{"formula": "protonolysis reaction Ti(CH₃)Cl₃ + (CH₃)₃CNH₂ → Ti((CH₃)₃CNH)(CH₃)Cl₂ + HCl in the gas phase", "xc": "transition-state theory with Eckart tunneling on PBE0-D3(BJ)//ωB97X-D3(BJ)", "remark": "the same calculation in ωB97M-V missed its lab check on rates", "log10 of the rate constant in cm³ molecule⁻¹ s⁻¹ (100 °C, high-pressure limit)": -21.6, "log10 of the rate constant in cm³ molecule⁻¹ s⁻¹ (200 °C, high-pressure limit)": -20.3, "log10 of the rate constant in cm³ molecule⁻¹ s⁻¹ (300 °C, high-pressure limit)": -19.4, "log10 of the rate constant in cm³ molecule⁻¹ s⁻¹ (400 °C, high-pressure limit)": -18.7}